DFT results

crystal  space group  case  theory  result  measured
(100)-oriented Pd₂RhMg₃ surface  P4/mmm, no. 123  terminated by half a layer of Mg over RhPd₂  r2SCAN  outer atoms move out from slab middle (Mg) -0.12 Å  -
(01-12)-oriented alpha-arsenic surface  -  terminated by As over As  r2SCAN+rVV10  work function 4.34 eV  As (R-3m): work function = 3.75 eV (polycrystal, not well substantiated, photoelectric)